DFT results

At the r2SCAN level, the neutral V_{H} defect in Ba8H2OSb4 (space group No. 139) (30-site supercell) shows a cell spin magnetic moment of 1 μ_B and a largest local magnetic moment (spin contribution) of 0.084 μ_B.
According to PBEsol, the Co_{Mg} defect in trirutile-type Bi2MgO6 (sublattice concentration 1/4) (remark: doubtful: the moment doesn't fit the electron count, so bands are partly filled on this k-mesh) has a cell spin magnetic moment of 3.781 μ_B and a largest local magnetic moment (spin contribution) of 2.652 μ_B.